{"formula": "rhombohedral Rb2HfTe3O12", "sg": "No. 166", "case": "temperature: 300, mass of: Rb, mass: 132.9", "xc": "Boltzmann equation in r2SCAN, with Rb's mass set to 132.9", "share of κ_lat due to interband phonon tunnelling at 300 K (r2SCAN, Boltzmann equation, mass substitution on one element) [%]": 13.63, "4-phonon to total scattering rate ratio τ_4ph⁻¹/τ_tot⁻¹ for heat-carrying modes with one element's mass rescaled (phonon BTE, r2SCAN, 300 K) [%]": 19.6, "phonon mean free path at 50% cumulative lattice thermal conductivity at 300 K (BTE, r2SCAN, one element's mass changed) [nm]": 7.1, "lattice thermal conductivity along the a axis at 300 K from the Boltzmann transport equation in r2SCAN with the atomic mass of one element changed [W/(m·K)]": 2.89, "r2SCAN lattice thermal conductivity κ_lat in the b direction at 300 K from the Boltzmann transport equation with one element's mass altered [W/(m·K)]": 2.89, "phonon thermal conductivity in the c direction at 300 K from the BTE with r2SCAN force constants and one element assigned a different mass [W/(m·K)]": 2.19}
{"formula": "tetragonal BaCdSbF", "sg": "No. 129", "case": "temperature: 300, mass of: Sb, mass: 31.0", "xc": "Boltzmann equation in r2SCAN, with Sb's mass set to 31", "share of κ_lat due to interband phonon tunnelling at 300 K (r2SCAN, Boltzmann equation, mass substitution on one element) [%]": 4.62, "4-phonon to total scattering rate ratio τ_4ph⁻¹/τ_tot⁻¹ for heat-carrying modes with one element's mass rescaled (phonon BTE, r2SCAN, 300 K) [%]": 12.9, "phonon mean free path at 50% cumulative lattice thermal conductivity at 300 K (BTE, r2SCAN, one element's mass changed) [nm]": 26.1, "lattice thermal conductivity along the a axis at 300 K from the Boltzmann transport equation in r2SCAN with the atomic mass of one element changed [W/(m·K)]": 3.32, "r2SCAN lattice thermal conductivity κ_lat in the b direction at 300 K from the Boltzmann transport equation with one element's mass altered [W/(m·K)]": 3.32, "phonon thermal conductivity in the c direction at 300 K from the BTE with r2SCAN force constants and one element assigned a different mass [W/(m·K)]": 2.19}
{"formula": "wurtsalt ZnZrN2", "sg": "No. 156", "case": "temperature: 300, mass of: N, mass: 4.0", "xc": "Boltzmann equation in r2SCAN, with N's mass set to 4", "share of κ_lat due to interband phonon tunnelling at 300 K (r2SCAN, Boltzmann equation, mass substitution on one element) [%]": 1.98, "4-phonon to total scattering rate ratio τ_4ph⁻¹/τ_tot⁻¹ for heat-carrying modes with one element's mass rescaled (phonon BTE, r2SCAN, 300 K) [%]": 8.9, "phonon mean free path at 50% cumulative lattice thermal conductivity at 300 K (BTE, r2SCAN, one element's mass changed) [nm]": 24.1, "lattice thermal conductivity along the a axis at 300 K from the Boltzmann transport equation in r2SCAN with the atomic mass of one element changed [W/(m·K)]": 10.47, "r2SCAN lattice thermal conductivity κ_lat in the b direction at 300 K from the Boltzmann transport equation with one element's mass altered [W/(m·K)]": 10.47, "phonon thermal conductivity in the c direction at 300 K from the BTE with r2SCAN force constants and one element assigned a different mass [W/(m·K)]": 8.69}
{"formula": "tetragonal MgZnSi2Sb4", "sg": "No. 82", "case": "temperature: 300, mass of: Sb, mass: 31.0", "xc": "Boltzmann equation in r2SCAN, with Sb's mass set to 31", "share of κ_lat due to interband phonon tunnelling at 300 K (r2SCAN, Boltzmann equation, mass substitution on one element) [%]": 0.91, "4-phonon to total scattering rate ratio τ_4ph⁻¹/τ_tot⁻¹ for heat-carrying modes with one element's mass rescaled (phonon BTE, r2SCAN, 300 K) [%]": 8.6, "phonon mean free path at 50% cumulative lattice thermal conductivity at 300 K (BTE, r2SCAN, one element's mass changed) [nm]": 234.2, "lattice thermal conductivity along the a axis at 300 K from the Boltzmann transport equation in r2SCAN with the atomic mass of one element changed [W/(m·K)]": 10.70, "r2SCAN lattice thermal conductivity κ_lat in the b direction at 300 K from the Boltzmann transport equation with one element's mass altered [W/(m·K)]": 10.70, "phonon thermal conductivity in the c direction at 300 K from the BTE with r2SCAN force constants and one element assigned a different mass [W/(m·K)]": 10.10}
{"formula": "monoclinic Ag2ZnSiSe3S", "sg": "No. 8", "case": "temperature: 300, mass of: Ag, mass: 63.5", "xc": "Boltzmann equation in r2SCAN, with Ag's mass set to 63.5", "share of κ_lat due to interband phonon tunnelling at 300 K (r2SCAN, Boltzmann equation, mass substitution on one element) [%]": 23.06, "4-phonon to total scattering rate ratio τ_4ph⁻¹/τ_tot⁻¹ for heat-carrying modes with one element's mass rescaled (phonon BTE, r2SCAN, 300 K) [%]": 26.4, "phonon mean free path at 50% cumulative lattice thermal conductivity at 300 K (BTE, r2SCAN, one element's mass changed) [nm]": 16.1, "lattice thermal conductivity along the a axis at 300 K from the Boltzmann transport equation in r2SCAN with the atomic mass of one element changed [W/(m·K)]": 0.90, "r2SCAN lattice thermal conductivity κ_lat in the b direction at 300 K from the Boltzmann transport equation with one element's mass altered [W/(m·K)]": 0.85, "phonon thermal conductivity in the c direction at 300 K from the BTE with r2SCAN force constants and one element assigned a different mass [W/(m·K)]": 0.72}
{"formula": "rhombohedral neodymium gallium borate", "sg": "No. 155", "case": "temperature: 300, mass of: B, mass: 2.0", "xc": "Boltzmann equation in r2SCAN, with B's mass set to 2", "share of κ_lat due to interband phonon tunnelling at 300 K (r2SCAN, Boltzmann equation, mass substitution on one element) [%]": 9.63, "4-phonon to total scattering rate ratio τ_4ph⁻¹/τ_tot⁻¹ for heat-carrying modes with one element's mass rescaled (phonon BTE, r2SCAN, 300 K) [%]": 19.3, "phonon mean free path at 50% cumulative lattice thermal conductivity at 300 K (BTE, r2SCAN, one element's mass changed) [nm]": 13.5, "lattice thermal conductivity along the a axis at 300 K from the Boltzmann transport equation in r2SCAN with the atomic mass of one element changed [W/(m·K)]": 4.71, "r2SCAN lattice thermal conductivity κ_lat in the b direction at 300 K from the Boltzmann transport equation with one element's mass altered [W/(m·K)]": 4.71, "phonon thermal conductivity in the c direction at 300 K from the BTE with r2SCAN force constants and one element assigned a different mass [W/(m·K)]": 5.66}
{"formula": "tetragonal La2ReO5", "sg": "No. 87", "case": "temperature: 300, mass of: La, mass: 300.0", "xc": "Boltzmann equation in r2SCAN, with La's mass set to 300", "share of κ_lat due to interband phonon tunnelling at 300 K (r2SCAN, Boltzmann equation, mass substitution on one element) [%]": 5.92, "4-phonon to total scattering rate ratio τ_4ph⁻¹/τ_tot⁻¹ for heat-carrying modes with one element's mass rescaled (phonon BTE, r2SCAN, 300 K) [%]": 5.2, "phonon mean free path at 50% cumulative lattice thermal conductivity at 300 K (BTE, r2SCAN, one element's mass changed) [nm]": 105.7, "lattice thermal conductivity along the a axis at 300 K from the Boltzmann transport equation in r2SCAN with the atomic mass of one element changed [W/(m·K)]": 5.95, "r2SCAN lattice thermal conductivity κ_lat in the b direction at 300 K from the Boltzmann transport equation with one element's mass altered [W/(m·K)]": 5.95, "phonon thermal conductivity in the c direction at 300 K from the BTE with r2SCAN force constants and one element assigned a different mass [W/(m·K)]": 5.74}
{"formula": "hexagonal YHS", "sg": "No. 187", "case": "temperature: 300, mass of: H, mass: 19.0", "xc": "Boltzmann equation in r2SCAN, with H's mass set to 19", "share of κ_lat due to interband phonon tunnelling at 300 K (r2SCAN, Boltzmann equation, mass substitution on one element) [%]": 0.00, "4-phonon to total scattering rate ratio τ_4ph⁻¹/τ_tot⁻¹ for heat-carrying modes with one element's mass rescaled (phonon BTE, r2SCAN, 300 K) [%]": 6.0, "phonon mean free path at 50% cumulative lattice thermal conductivity at 300 K (BTE, r2SCAN, one element's mass changed) [nm]": 27.5, "lattice thermal conductivity along the a axis at 300 K from the Boltzmann transport equation in r2SCAN with the atomic mass of one element changed [W/(m·K)]": 18.82, "r2SCAN lattice thermal conductivity κ_lat in the b direction at 300 K from the Boltzmann transport equation with one element's mass altered [W/(m·K)]": 18.82, "phonon thermal conductivity in the c direction at 300 K from the BTE with r2SCAN force constants and one element assigned a different mass [W/(m·K)]": 13.09}
{"formula": "tetragonal CuHg2GaS4", "sg": "No. 82", "case": "temperature: 300, mass of: Ga, mass: 291.0", "xc": "Boltzmann equation in r2SCAN, with Ga's mass set to 291", "share of κ_lat due to interband phonon tunnelling at 300 K (r2SCAN, Boltzmann equation, mass substitution on one element) [%]": 10.85, "4-phonon to total scattering rate ratio τ_4ph⁻¹/τ_tot⁻¹ for heat-carrying modes with one element's mass rescaled (phonon BTE, r2SCAN, 300 K) [%]": 33.8, "phonon mean free path at 50% cumulative lattice thermal conductivity at 300 K (BTE, r2SCAN, one element's mass changed) [nm]": 37.8, "lattice thermal conductivity along the a axis at 300 K from the Boltzmann transport equation in r2SCAN with the atomic mass of one element changed [W/(m·K)]": 1.08, "r2SCAN lattice thermal conductivity κ_lat in the b direction at 300 K from the Boltzmann transport equation with one element's mass altered [W/(m·K)]": 1.08, "phonon thermal conductivity in the c direction at 300 K from the BTE with r2SCAN force constants and one element assigned a different mass [W/(m·K)]": 1.08}
{"formula": "half-Heusler ThPtSn", "case": "temperature: 300, mass of: Pt, mass: 58.7", "xc": "Boltzmann equation in r2SCAN, with Pt's mass set to 58.7", "share of κ_lat due to interband phonon tunnelling at 300 K (r2SCAN, Boltzmann equation, mass substitution on one element) [%]": 1.13, "4-phonon to total scattering rate ratio τ_4ph⁻¹/τ_tot⁻¹ for heat-carrying modes with one element's mass rescaled (phonon BTE, r2SCAN, 300 K) [%]": 7.0, "phonon mean free path at 50% cumulative lattice thermal conductivity at 300 K (BTE, r2SCAN, one element's mass changed) [nm]": 50.0, "lattice thermal conductivity along the a axis at 300 K from the Boltzmann transport equation in r2SCAN with the atomic mass of one element changed [W/(m·K)]": 5.47, "r2SCAN lattice thermal conductivity κ_lat in the b direction at 300 K from the Boltzmann transport equation with one element's mass altered [W/(m·K)]": 5.47, "phonon thermal conductivity in the c direction at 300 K from the BTE with r2SCAN force constants and one element assigned a different mass [W/(m·K)]": 5.47}
{"formula": "hexagonal yttrium indium oxide", "sg": "No. 185", "case": "temperature: 300, mass of: In, mass: 27.0", "xc": "Boltzmann equation in r2SCAN, with In's mass set to 27", "share of κ_lat due to interband phonon tunnelling at 300 K (r2SCAN, Boltzmann equation, mass substitution on one element) [%]": 6.30, "4-phonon to total scattering rate ratio τ_4ph⁻¹/τ_tot⁻¹ for heat-carrying modes with one element's mass rescaled (phonon BTE, r2SCAN, 300 K) [%]": 3.0, "phonon mean free path at 50% cumulative lattice thermal conductivity at 300 K (BTE, r2SCAN, one element's mass changed) [nm]": 70.6, "lattice thermal conductivity along the a axis at 300 K from the Boltzmann transport equation in r2SCAN with the atomic mass of one element changed [W/(m·K)]": 11.41, "r2SCAN lattice thermal conductivity κ_lat in the b direction at 300 K from the Boltzmann transport equation with one element's mass altered [W/(m·K)]": 11.41, "phonon thermal conductivity in the c direction at 300 K from the BTE with r2SCAN force constants and one element assigned a different mass [W/(m·K)]": 11.89}
{"formula": "Cu2CdSnTe2Se2", "sg": "C2", "case": "temperature: 300, mass of: Cd, mass: 200.6", "xc": "Boltzmann equation in r2SCAN+rVV10, with Cd's mass set to 200.6", "share of κ_lat due to interband phonon tunnelling at 300 K (r2SCAN, Boltzmann equation, mass substitution on one element) [%]": 2.23, "4-phonon to total scattering rate ratio τ_4ph⁻¹/τ_tot⁻¹ for heat-carrying modes with one element's mass rescaled (phonon BTE, r2SCAN, 300 K) [%]": 17.7, "phonon mean free path at 50% cumulative lattice thermal conductivity at 300 K (BTE, r2SCAN, one element's mass changed) [nm]": 118.9, "lattice thermal conductivity along the a axis at 300 K from the Boltzmann transport equation in r2SCAN with the atomic mass of one element changed [W/(m·K)]": 3.03, "r2SCAN lattice thermal conductivity κ_lat in the b direction at 300 K from the Boltzmann transport equation with one element's mass altered [W/(m·K)]": 3.43, "phonon thermal conductivity in the c direction at 300 K from the BTE with r2SCAN force constants and one element assigned a different mass [W/(m·K)]": 3.46}
{"formula": "monoclinic strontium orthosilicate", "case": "temperature: 300, mass of: Sr, mass: 40.1", "xc": "Boltzmann equation in r2SCAN, with Sr's mass set to 40.1", "share of κ_lat due to interband phonon tunnelling at 300 K (r2SCAN, Boltzmann equation, mass substitution on one element) [%]": 25.41, "4-phonon to total scattering rate ratio τ_4ph⁻¹/τ_tot⁻¹ for heat-carrying modes with one element's mass rescaled (phonon BTE, r2SCAN, 300 K) [%]": 15.1, "phonon mean free path at 50% cumulative lattice thermal conductivity at 300 K (BTE, r2SCAN, one element's mass changed) [nm]": 13.2, "lattice thermal conductivity along the a axis at 300 K from the Boltzmann transport equation in r2SCAN with the atomic mass of one element changed [W/(m·K)]": 2.18, "r2SCAN lattice thermal conductivity κ_lat in the b direction at 300 K from the Boltzmann transport equation with one element's mass altered [W/(m·K)]": 3.06, "phonon thermal conductivity in the c direction at 300 K from the BTE with r2SCAN force constants and one element assigned a different mass [W/(m·K)]": 2.14}
{"formula": "tetragonal CuGa3As2Te2", "sg": "No. 115", "case": "temperature: 300, grain: 20, mass of: Te, mass: 74.9", "xc": "Boltzmann equation in r2SCAN+rVV10, with Te's mass set to 74.9", "share of κ_lat due to interband phonon tunnelling at 300 K (r2SCAN, Boltzmann equation, mass substitution on one element) [%]": 0.71, "4-phonon to total scattering rate ratio τ_4ph⁻¹/τ_tot⁻¹ for heat-carrying modes with one element's mass rescaled (phonon BTE, r2SCAN, 300 K) [%]": 10.8, "phonon mean free path at 50% cumulative lattice thermal conductivity at 300 K (BTE, r2SCAN, one element's mass changed) [nm]": 157.7, "lattice thermal conductivity along the a axis at 300 K from the Boltzmann transport equation in r2SCAN with the atomic mass of one element changed [W/(m·K)]": 16.99, "r2SCAN lattice thermal conductivity κ_lat in the b direction at 300 K from the Boltzmann transport equation with one element's mass altered [W/(m·K)]": 16.99, "phonon thermal conductivity in the c direction at 300 K from the BTE with r2SCAN force constants and one element assigned a different mass [W/(m·K)]": 12.10}
{"formula": "chalcopyrite cadmium silicon arsenide", "case": "temperature: 300, mass of: Cd, mass: 24.3", "xc": "Boltzmann equation in r2SCAN+rVV10, with Cd's mass set to 24.3", "share of κ_lat due to interband phonon tunnelling at 300 K (r2SCAN, Boltzmann equation, mass substitution on one element) [%]": 0.75, "4-phonon to total scattering rate ratio τ_4ph⁻¹/τ_tot⁻¹ for heat-carrying modes with one element's mass rescaled (phonon BTE, r2SCAN, 300 K) [%]": 15.7, "phonon mean free path at 50% cumulative lattice thermal conductivity at 300 K (BTE, r2SCAN, one element's mass changed) [nm]": 188.8, "lattice thermal conductivity along the a axis at 300 K from the Boltzmann transport equation in r2SCAN with the atomic mass of one element changed [W/(m·K)]": 16.29, "r2SCAN lattice thermal conductivity κ_lat in the b direction at 300 K from the Boltzmann transport equation with one element's mass altered [W/(m·K)]": 16.29, "phonon thermal conductivity in the c direction at 300 K from the BTE with r2SCAN force constants and one element assigned a different mass [W/(m·K)]": 13.77}
{"formula": "monoclinic Sr3GeBr2", "sg": "No. 12", "case": "temperature: 300, mass of: Br, mass: 20.0", "xc": "Boltzmann equation in r2SCAN, with Br's mass set to 20", "share of κ_lat due to interband phonon tunnelling at 300 K (r2SCAN, Boltzmann equation, mass substitution on one element) [%]": 24.49, "4-phonon to total scattering rate ratio τ_4ph⁻¹/τ_tot⁻¹ for heat-carrying modes with one element's mass rescaled (phonon BTE, r2SCAN, 300 K) [%]": 15.9, "phonon mean free path at 50% cumulative lattice thermal conductivity at 300 K (BTE, r2SCAN, one element's mass changed) [nm]": 10.0, "lattice thermal conductivity along the a axis at 300 K from the Boltzmann transport equation in r2SCAN with the atomic mass of one element changed [W/(m·K)]": 0.76, "r2SCAN lattice thermal conductivity κ_lat in the b direction at 300 K from the Boltzmann transport equation with one element's mass altered [W/(m·K)]": 0.62, "phonon thermal conductivity in the c direction at 300 K from the BTE with r2SCAN force constants and one element assigned a different mass [W/(m·K)]": 0.52}
{"formula": "orthorhombic K2SiN2", "sg": "No. 72", "case": "temperature: 300, mass of: K, mass: 7.0", "xc": "Boltzmann equation in r2SCAN, with K's mass set to 7", "share of κ_lat due to interband phonon tunnelling at 300 K (r2SCAN, Boltzmann equation, mass substitution on one element) [%]": 6.86, "4-phonon to total scattering rate ratio τ_4ph⁻¹/τ_tot⁻¹ for heat-carrying modes with one element's mass rescaled (phonon BTE, r2SCAN, 300 K) [%]": 13.0, "phonon mean free path at 50% cumulative lattice thermal conductivity at 300 K (BTE, r2SCAN, one element's mass changed) [nm]": 13.5, "lattice thermal conductivity along the a axis at 300 K from the Boltzmann transport equation in r2SCAN with the atomic mass of one element changed [W/(m·K)]": 2.50, "r2SCAN lattice thermal conductivity κ_lat in the b direction at 300 K from the Boltzmann transport equation with one element's mass altered [W/(m·K)]": 2.46, "phonon thermal conductivity in the c direction at 300 K from the BTE with r2SCAN force constants and one element assigned a different mass [W/(m·K)]": 17.07}
{"formula": "TmVO4", "sg": "I41/amd", "case": "temperature: 300, grain: 20, mass of: Tm, mass: 60.4", "xc": "Boltzmann equation in r2SCAN, with Tm's mass set to 60.4", "share of κ_lat due to interband phonon tunnelling at 300 K (r2SCAN, Boltzmann equation, mass substitution on one element) [%]": 6.05, "4-phonon to total scattering rate ratio τ_4ph⁻¹/τ_tot⁻¹ for heat-carrying modes with one element's mass rescaled (phonon BTE, r2SCAN, 300 K) [%]": 8.8, "phonon mean free path at 50% cumulative lattice thermal conductivity at 300 K (BTE, r2SCAN, one element's mass changed) [nm]": 20.0, "lattice thermal conductivity along the a axis at 300 K from the Boltzmann transport equation in r2SCAN with the atomic mass of one element changed [W/(m·K)]": 8.38, "r2SCAN lattice thermal conductivity κ_lat in the b direction at 300 K from the Boltzmann transport equation with one element's mass altered [W/(m·K)]": 8.38, "phonon thermal conductivity in the c direction at 300 K from the BTE with r2SCAN force constants and one element assigned a different mass [W/(m·K)]": 12.24}
{"formula": "tetragonal Ag2InGaTe4", "sg": "No. 82", "case": "temperature: 300, mass of: Ag, mass: 35.0", "xc": "Boltzmann equation in r2SCAN, with Ag's mass set to 35", "share of κ_lat due to interband phonon tunnelling at 300 K (r2SCAN, Boltzmann equation, mass substitution on one element) [%]": 2.40, "4-phonon to total scattering rate ratio τ_4ph⁻¹/τ_tot⁻¹ for heat-carrying modes with one element's mass rescaled (phonon BTE, r2SCAN, 300 K) [%]": 30.1, "phonon mean free path at 50% cumulative lattice thermal conductivity at 300 K (BTE, r2SCAN, one element's mass changed) [nm]": 70.6, "lattice thermal conductivity along the a axis at 300 K from the Boltzmann transport equation in r2SCAN with the atomic mass of one element changed [W/(m·K)]": 2.98, "r2SCAN lattice thermal conductivity κ_lat in the b direction at 300 K from the Boltzmann transport equation with one element's mass altered [W/(m·K)]": 2.98, "phonon thermal conductivity in the c direction at 300 K from the BTE with r2SCAN force constants and one element assigned a different mass [W/(m·K)]": 2.74}
{"formula": "tetragonal BeZnSi2P4", "sg": "No. 82", "case": "temperature: 300, grain: 20, mass of: Zn, mass: 24.3", "xc": "Boltzmann equation in r2SCAN, with Zn's mass set to 24.3", "share of κ_lat due to interband phonon tunnelling at 300 K (r2SCAN, Boltzmann equation, mass substitution on one element) [%]": 0.12, "4-phonon to total scattering rate ratio τ_4ph⁻¹/τ_tot⁻¹ for heat-carrying modes with one element's mass rescaled (phonon BTE, r2SCAN, 300 K) [%]": 5.1, "phonon mean free path at 50% cumulative lattice thermal conductivity at 300 K (BTE, r2SCAN, one element's mass changed) [nm]": 366.0, "lattice thermal conductivity along the a axis at 300 K from the Boltzmann transport equation in r2SCAN with the atomic mass of one element changed [W/(m·K)]": 70.60, "r2SCAN lattice thermal conductivity κ_lat in the b direction at 300 K from the Boltzmann transport equation with one element's mass altered [W/(m·K)]": 70.60, "phonon thermal conductivity in the c direction at 300 K from the BTE with r2SCAN force constants and one element assigned a different mass [W/(m·K)]": 72.22}
{"formula": "Ba2Hf7O16", "sg": "R-3", "case": "temperature: 300, mass of: Ba, mass: 40.1", "xc": "Boltzmann equation in r2SCAN, with Ba's mass set to 40.1", "share of κ_lat due to interband phonon tunnelling at 300 K (r2SCAN, Boltzmann equation, mass substitution on one element) [%]": 15.07, "4-phonon to total scattering rate ratio τ_4ph⁻¹/τ_tot⁻¹ for heat-carrying modes with one element's mass rescaled (phonon BTE, r2SCAN, 300 K) [%]": 7.1, "phonon mean free path at 50% cumulative lattice thermal conductivity at 300 K (BTE, r2SCAN, one element's mass changed) [nm]": 28.3, "lattice thermal conductivity along the a axis at 300 K from the Boltzmann transport equation in r2SCAN with the atomic mass of one element changed [W/(m·K)]": 3.52, "r2SCAN lattice thermal conductivity κ_lat in the b direction at 300 K from the Boltzmann transport equation with one element's mass altered [W/(m·K)]": 3.52, "phonon thermal conductivity in the c direction at 300 K from the BTE with r2SCAN force constants and one element assigned a different mass [W/(m·K)]": 4.92}
{"formula": "monoclinic BaSr3Zr4O12", "sg": "No. 6", "case": "temperature: 300, mass of: Ba, mass: 87.6", "xc": "Boltzmann equation in r2SCAN, with Ba's mass set to 87.6", "share of κ_lat due to interband phonon tunnelling at 300 K (r2SCAN, Boltzmann equation, mass substitution on one element) [%]": 27.93, "4-phonon to total scattering rate ratio τ_4ph⁻¹/τ_tot⁻¹ for heat-carrying modes with one element's mass rescaled (phonon BTE, r2SCAN, 300 K) [%]": 14.3, "phonon mean free path at 50% cumulative lattice thermal conductivity at 300 K (BTE, r2SCAN, one element's mass changed) [nm]": 10.0, "lattice thermal conductivity along the a axis at 300 K from the Boltzmann transport equation in r2SCAN with the atomic mass of one element changed [W/(m·K)]": 2.74, "r2SCAN lattice thermal conductivity κ_lat in the b direction at 300 K from the Boltzmann transport equation with one element's mass altered [W/(m·K)]": 2.40, "phonon thermal conductivity in the c direction at 300 K from the BTE with r2SCAN force constants and one element assigned a different mass [W/(m·K)]": 2.68}
{"formula": "hexagonal antiperovskite Ba3SbN", "case": "temperature: 300, mass of: Sb, mass: 209.0", "xc": "Boltzmann equation in r2SCAN+rVV10, with Sb's mass set to 209", "share of κ_lat due to interband phonon tunnelling at 300 K (r2SCAN, Boltzmann equation, mass substitution on one element) [%]": 9.05, "4-phonon to total scattering rate ratio τ_4ph⁻¹/τ_tot⁻¹ for heat-carrying modes with one element's mass rescaled (phonon BTE, r2SCAN, 300 K) [%]": 16.9, "phonon mean free path at 50% cumulative lattice thermal conductivity at 300 K (BTE, r2SCAN, one element's mass changed) [nm]": 6.1, "lattice thermal conductivity along the a axis at 300 K from the Boltzmann transport equation in r2SCAN with the atomic mass of one element changed [W/(m·K)]": 0.80, "r2SCAN lattice thermal conductivity κ_lat in the b direction at 300 K from the Boltzmann transport equation with one element's mass altered [W/(m·K)]": 0.80, "phonon thermal conductivity in the c direction at 300 K from the BTE with r2SCAN force constants and one element assigned a different mass [W/(m·K)]": 2.55}
{"formula": "chalcopyrite copper aluminum ditelluride", "case": "temperature: 300, mass of: Cu, mass: 28.0", "xc": "Boltzmann equation in r2SCAN, with Cu's mass set to 28", "share of κ_lat due to interband phonon tunnelling at 300 K (r2SCAN, Boltzmann equation, mass substitution on one element) [%]": 1.00, "4-phonon to total scattering rate ratio τ_4ph⁻¹/τ_tot⁻¹ for heat-carrying modes with one element's mass rescaled (phonon BTE, r2SCAN, 300 K) [%]": 22.0, "phonon mean free path at 50% cumulative lattice thermal conductivity at 300 K (BTE, r2SCAN, one element's mass changed) [nm]": 441.4, "lattice thermal conductivity along the a axis at 300 K from the Boltzmann transport equation in r2SCAN with the atomic mass of one element changed [W/(m·K)]": 25.70, "r2SCAN lattice thermal conductivity κ_lat in the b direction at 300 K from the Boltzmann transport equation with one element's mass altered [W/(m·K)]": 25.70, "phonon thermal conductivity in the c direction at 300 K from the BTE with r2SCAN force constants and one element assigned a different mass [W/(m·K)]": 24.46}
{"formula": "cubic MgHg3Te4", "sg": "No. 215", "case": "temperature: 300, mass of: Hg, mass: 65.4", "xc": "Boltzmann equation in r2SCAN, with Hg's mass set to 65.4", "share of κ_lat due to interband phonon tunnelling at 300 K (r2SCAN, Boltzmann equation, mass substitution on one element) [%]": 10.70, "4-phonon to total scattering rate ratio τ_4ph⁻¹/τ_tot⁻¹ for heat-carrying modes with one element's mass rescaled (phonon BTE, r2SCAN, 300 K) [%]": 40.3, "phonon mean free path at 50% cumulative lattice thermal conductivity at 300 K (BTE, r2SCAN, one element's mass changed) [nm]": 18.6, "lattice thermal conductivity along the a axis at 300 K from the Boltzmann transport equation in r2SCAN with the atomic mass of one element changed [W/(m·K)]": 1.10, "r2SCAN lattice thermal conductivity κ_lat in the b direction at 300 K from the Boltzmann transport equation with one element's mass altered [W/(m·K)]": 1.10, "phonon thermal conductivity in the c direction at 300 K from the BTE with r2SCAN force constants and one element assigned a different mass [W/(m·K)]": 1.10}
{"formula": "tetragonal BeCdSn2As4", "sg": "No. 121", "case": "temperature: 300, mass of: Sn, mass: 207.2", "xc": "Boltzmann equation in r2SCAN+rVV10, with Sn's mass set to 207.2", "share of κ_lat due to interband phonon tunnelling at 300 K (r2SCAN, Boltzmann equation, mass substitution on one element) [%]": 0.51, "4-phonon to total scattering rate ratio τ_4ph⁻¹/τ_tot⁻¹ for heat-carrying modes with one element's mass rescaled (phonon BTE, r2SCAN, 300 K) [%]": 14.2, "phonon mean free path at 50% cumulative lattice thermal conductivity at 300 K (BTE, r2SCAN, one element's mass changed) [nm]": 193.8, "lattice thermal conductivity along the a axis at 300 K from the Boltzmann transport equation in r2SCAN with the atomic mass of one element changed [W/(m·K)]": 14.33, "r2SCAN lattice thermal conductivity κ_lat in the b direction at 300 K from the Boltzmann transport equation with one element's mass altered [W/(m·K)]": 14.33, "phonon thermal conductivity in the c direction at 300 K from the BTE with r2SCAN force constants and one element assigned a different mass [W/(m·K)]": 11.47}
{"formula": "monoclinic Ga2Te2S", "sg": "No. 9", "case": "temperature: 300, mass of: S, mass: 79.0", "xc": "Boltzmann equation in r2SCAN+rVV10, with S's mass set to 79", "share of κ_lat due to interband phonon tunnelling at 300 K (r2SCAN, Boltzmann equation, mass substitution on one element) [%]": 1.74, "4-phonon to total scattering rate ratio τ_4ph⁻¹/τ_tot⁻¹ for heat-carrying modes with one element's mass rescaled (phonon BTE, r2SCAN, 300 K) [%]": 11.8, "phonon mean free path at 50% cumulative lattice thermal conductivity at 300 K (BTE, r2SCAN, one element's mass changed) [nm]": 75.8, "lattice thermal conductivity along the a axis at 300 K from the Boltzmann transport equation in r2SCAN with the atomic mass of one element changed [W/(m·K)]": 4.63, "r2SCAN lattice thermal conductivity κ_lat in the b direction at 300 K from the Boltzmann transport equation with one element's mass altered [W/(m·K)]": 3.40, "phonon thermal conductivity in the c direction at 300 K from the BTE with r2SCAN force constants and one element assigned a different mass [W/(m·K)]": 5.00}
{"formula": "chalcopyrite zinc silicon phosphide", "case": "temperature: 300, mass of: Si, mass: 72.6", "xc": "Boltzmann equation in r2SCAN, with Si's mass set to 72.6", "share of κ_lat due to interband phonon tunnelling at 300 K (r2SCAN, Boltzmann equation, mass substitution on one element) [%]": 0.42, "4-phonon to total scattering rate ratio τ_4ph⁻¹/τ_tot⁻¹ for heat-carrying modes with one element's mass rescaled (phonon BTE, r2SCAN, 300 K) [%]": 7.4, "phonon mean free path at 50% cumulative lattice thermal conductivity at 300 K (BTE, r2SCAN, one element's mass changed) [nm]": 540.0, "lattice thermal conductivity along the a axis at 300 K from the Boltzmann transport equation in r2SCAN with the atomic mass of one element changed [W/(m·K)]": 41.47, "r2SCAN lattice thermal conductivity κ_lat in the b direction at 300 K from the Boltzmann transport equation with one element's mass altered [W/(m·K)]": 41.47, "phonon thermal conductivity in the c direction at 300 K from the BTE with r2SCAN force constants and one element assigned a different mass [W/(m·K)]": 42.43}
{"formula": "tetragonal Cd3ZnTe4", "sg": "No. 121", "case": "temperature: 300, mass of: Zn, mass: 200.6", "xc": "Boltzmann equation in r2SCAN+rVV10, with Zn's mass set to 200.6", "share of κ_lat due to interband phonon tunnelling at 300 K (r2SCAN, Boltzmann equation, mass substitution on one element) [%]": 2.72, "4-phonon to total scattering rate ratio τ_4ph⁻¹/τ_tot⁻¹ for heat-carrying modes with one element's mass rescaled (phonon BTE, r2SCAN, 300 K) [%]": 25.8, "phonon mean free path at 50% cumulative lattice thermal conductivity at 300 K (BTE, r2SCAN, one element's mass changed) [nm]": 137.8, "lattice thermal conductivity along the a axis at 300 K from the Boltzmann transport equation in r2SCAN with the atomic mass of one element changed [W/(m·K)]": 4.06, "r2SCAN lattice thermal conductivity κ_lat in the b direction at 300 K from the Boltzmann transport equation with one element's mass altered [W/(m·K)]": 4.06, "phonon thermal conductivity in the c direction at 300 K from the BTE with r2SCAN force constants and one element assigned a different mass [W/(m·K)]": 3.77}
{"formula": "chalcopyrite copper aluminum diselenide", "case": "temperature: 300, mass of: Al, mass: 69.7", "xc": "Boltzmann equation in r2SCAN, with Al's mass set to 69.7", "share of κ_lat due to interband phonon tunnelling at 300 K (r2SCAN, Boltzmann equation, mass substitution on one element) [%]": 1.66, "4-phonon to total scattering rate ratio τ_4ph⁻¹/τ_tot⁻¹ for heat-carrying modes with one element's mass rescaled (phonon BTE, r2SCAN, 300 K) [%]": 16.7, "phonon mean free path at 50% cumulative lattice thermal conductivity at 300 K (BTE, r2SCAN, one element's mass changed) [nm]": 268.3, "lattice thermal conductivity along the a axis at 300 K from the Boltzmann transport equation in r2SCAN with the atomic mass of one element changed [W/(m·K)]": 6.80, "r2SCAN lattice thermal conductivity κ_lat in the b direction at 300 K from the Boltzmann transport equation with one element's mass altered [W/(m·K)]": 6.80, "phonon thermal conductivity in the c direction at 300 K from the BTE with r2SCAN force constants and one element assigned a different mass [W/(m·K)]": 7.67}
{"formula": "chalcopyrite CuGaTe2", "sg": "I-42d", "case": "temperature: 300, mass of: Te, mass: 79.0", "xc": "Boltzmann equation in r2SCAN, with Te's mass set to 79", "share of κ_lat due to interband phonon tunnelling at 300 K (r2SCAN, Boltzmann equation, mass substitution on one element) [%]": 1.48, "4-phonon to total scattering rate ratio τ_4ph⁻¹/τ_tot⁻¹ for heat-carrying modes with one element's mass rescaled (phonon BTE, r2SCAN, 300 K) [%]": 11.9, "phonon mean free path at 50% cumulative lattice thermal conductivity at 300 K (BTE, r2SCAN, one element's mass changed) [nm]": 273.7, "lattice thermal conductivity along the a axis at 300 K from the Boltzmann transport equation in r2SCAN with the atomic mass of one element changed [W/(m·K)]": 10.12, "r2SCAN lattice thermal conductivity κ_lat in the b direction at 300 K from the Boltzmann transport equation with one element's mass altered [W/(m·K)]": 10.12, "phonon thermal conductivity in the c direction at 300 K from the BTE with r2SCAN force constants and one element assigned a different mass [W/(m·K)]": 10.37}
{"formula": "tetragonal CuInSiS4", "sg": "No. 82", "case": "temperature: 300, mass of: Cu, mass: 107.9", "xc": "Boltzmann equation in r2SCAN+rVV10, with Cu's mass set to 107.9", "share of κ_lat due to interband phonon tunnelling at 300 K (r2SCAN, Boltzmann equation, mass substitution on one element) [%]": 1.27, "4-phonon to total scattering rate ratio τ_4ph⁻¹/τ_tot⁻¹ for heat-carrying modes with one element's mass rescaled (phonon BTE, r2SCAN, 300 K) [%]": 14.3, "phonon mean free path at 50% cumulative lattice thermal conductivity at 300 K (BTE, r2SCAN, one element's mass changed) [nm]": 131.7, "lattice thermal conductivity along the a axis at 300 K from the Boltzmann transport equation in r2SCAN with the atomic mass of one element changed [W/(m·K)]": 5.29, "r2SCAN lattice thermal conductivity κ_lat in the b direction at 300 K from the Boltzmann transport equation with one element's mass altered [W/(m·K)]": 5.29, "phonon thermal conductivity in the c direction at 300 K from the BTE with r2SCAN force constants and one element assigned a different mass [W/(m·K)]": 7.12}